When Ti6InGe in P-6m2 is calculated with HISS, the average volume per atom is 16.6 Å³/atom.

When orthorhombic CdMg2S2Se in Cmc21, no. 36 is calculated with r2SCAN+D4+SOC, the calculated smallest direct gap is 2.888 eV.

When RbLiCdO2 in C2/m (+3% biaxial strain in the (001) plane) is calculated with DFT-r2SCAN, the lowest ω_opt(Γ) (< 0 if imaginary) is 52.02 cm^-1, the direction-averaged optical dielectric constant is 3.565 and the direction-averaged n(0) is 1.888.

When tetragonal ordered InP0.6As0.4 in I-4m2, no. 119 is calculated with DFT-r2SCAN, the vt (polycrystal) is 2.522 km s⁻¹ and the Debye temperature ΘD from the average sound velocity is 279.6 K.

We ran N12 on CuGePAs in R3m and found that its average volume per atom is 19.7 Å³/atom.

When hexagonal Ti6ZnTe2 in P-62m, no. 189 is calculated with DFT-PBEsol, the elastic stiffness constant C44 is 55.13 GPa, the polycrystalline Poisson's ratio ν (Hill average) is 0.316, the longitudinal acoustic velocity (polycrystalline average) is 5.479 km s⁻¹, the vt (polycrystal) is 2.843 km s⁻¹ and the Debye temperature ΘD from the average sound velocity is 365.4 K.

When BaPd2P4 in I4/mmm is calculated with DFT-r2SCAN, the DOS near EF (about ±0.2 eV) is 0.270 states/eV per atom.

When Ti3Si4C7 in R3m (+1% biaxial strain in the (10-10) plane) is calculated with DFT-PBEsol, the average volume per atom is 11.5 Å³/atom.

When rhombohedral ordered In0.6Ga0.4As0.2Sb0.8 in R3m, no. 160 is calculated with PET-OMAD-S (machine-learned potential), the ΔHf is -0.10 eV/atom.

We ran DFT-r2SCAN on LaAg2GeSi in I4mm (-1.2% biaxial strain in the (001) plane) and found that its (001) out-of-plane strain is 1.015 %.

When tetragonal AgScSnO4 in I-4, no. 82 is calculated with DFT-PBEsol, the calculated bandgap is 1.19 eV.

When tetragonal ordered Mg0.5Zn0.25Cd0.25S in I-4, no. 82 is calculated with DFT-HSE06, the calculated smallest direct gap is 3.535 eV.